## SrHgPb(11$\bar{2}$0) slab [P6$_3$mc], slab thickness = 10.0 Å
rev-vdW-DF2 results
E$_{vac}$ − E$_{VBM}$: 3.52 eV

## Zn$_2$NBr(100) slab [Pna2$_1$], slab thickness = 15.5 Å
PBEsol results
E$_{vac}$ − E$_{VBM}$: 5.72 eV

## Al$_2$PN(010) slab [Cm], slab thickness = 5.2 Å
PBEsol results
E$_{vac}$ − E$_{VBM}$: 5.51 eV

## Hf$_2$N$_2$Se(010) slab [Immm], slab thickness = 12.3 Å
r2SCAN results
E$_{vac}$ − E$_{VBM}$: 5.47 eV

## GeSc2Te4 [I-4m2], (100) surface, 5.9 Å film
LDA results
E$_{vac}$ − E$_{VBM}$: 5.29 eV

## ordered W$_{0.5}$Mo$_{0.5}$STe [Pm], 2D slab, 3L
TM results
remark: doubtful
E$_{vac}$ − E$_{VBM}$: 4.94 eV

## MgCdZnS$_3$(10$\bar{1}$0) slab [P6$_3$mc], slab thickness = 3.4 Å
LDA results
E$_{vac}$ − E$_{VBM}$: 4.88 eV

## ordered Zr$_{0.5}$Ti$_{0.5}$I$_2$ [Cm], 2D slab, 2L
LDA results
remark: doubtful
E$_{vac}$ − E$_{VBM}$: 3.99 eV